Calculated properties

iron thiogallate (P-42m, no. 111) / r²SCAN (remark: not the ground state) / frequency of the lowest Γ-point optical mode (negative values denote imaginary frequencies) 102.4 1/cm
GeSi (R-3m, no. 166), (11-20) in-plane biaxial strain of +1% / GFN1-xTB (tight binding) / strain energy Es 2.170 meV/atom / ⟨σ∥⟩ (tension positive) 1.492 GPa
barium ruthenium lead oxide BaRuPb2O6 (R-3, no. 148) / HSE / frequency of the lowest Γ-point optical mode (negative values denote imaginary frequencies) -517.8 1/cm
TiNi2P2 (P-3m1) / MACE-MPA-0 (machine-learned potential) / formation energy per atom -0.82 eV atom⁻¹
Sn2PbSi5 (Cmm2) / GFN1-xTB (tight binding) (remark: without LO-TO splitting) / highest-frequency Γ mode without LO–TO splitting 438 1/cm
CuAu-ordered copper indium sulfide (P-4m2, no. 115) / r²SCAN / calculated bandgap 0.35 eV [lab value: CuInS2 (chalcopyrite, I-42d): band gap = 1.53 eV]
As2B4InPSb2 (P1, no. 1) / GGA-PBEsol / calculated bandgap 0.74 eV
Al3Cu2HfNiTi2 (Amm2, no. 38) / GGA-PBEsol (remark: without LO-TO splitting) / highest-frequency Γ mode without LO–TO splitting 390 1/cm
La3Hg2 (I4/mmm) / r²SCAN / formation energy per atom -0.46 eV atom⁻¹
Mn2Pb3Se2Te3 (R3m, no. 160) / r²SCAN+rVV10 (remark: not the ground state) / volume 28.1 Å^3/atom
dicopper tin trisulfide (Imm2, no. 44) / r²SCAN / maximum first-shell bond length around copper 2.329 Å
calcium scandium bismuth oxide Ca2ScBiO6 (R-3, no. 148) / optPBE-vdW / volume 13.7 Å^3/atom